DFT results

crystal & symmetry & experimental value & functional & remark & result \\
\hline
tetragonal Nb4 Sb4 Ta1 & No. 87 & - & r²SCAN+rVV10, from the optical spectrum & - & ω$_{p}$,intra 2.67 eV \\
HfGeO4 & I41/amd & - & r²SCAN+rVV10 & - & crystal density 7.57 g cm⁻³; energy relative to competing phases 37 meV atom⁻¹; cohesive energy per atom 6.56 eV/atom \\
calcite-type VBO$_{3}$ & No. 167 & - & Boltzmann equation in the hybrid HSE06 & - & ratio of coherences' conductivity κ$_{C}$ to total lattice thermal conductivity at 300 K (Boltzmann equation, HSE06) 0.83 %; mean relative phonon linewidth at 300 K (BTE, HSE06) 0.57 % \\
orthorhombic Hf4 Mn1 N2 & No. 63 & - & r²SCAN, for the best-conducting or the mean polarisation & above a zero of ε1 at 1.08 eV that is too damped to count & ħω_p of the lowest plasmon (most conductive polarisation or polarisation average) 18.63 eV \\
Ti2CSe & P63/mmc & - & r²SCAN & - & magnetic moment 0.00 μ_B/atom \\
tetragonal I1 P5 Sr8 & No. 82 & - & HSE & - & calculated bandgap 2.39 eV \\
PdSnS & P213 & - & HSE & - & calculated bandgap 0.34 eV \\
orthorhombic Bi$_{2}$WO$_{6}$ & No. 29 & density 9.5 g/cm³ & r²SCAN & - & crystal density 9.28 g cm⁻³; energy relative to competing phases -44 meV atom⁻¹; cohesive energy per atom 5.13 eV/atom \\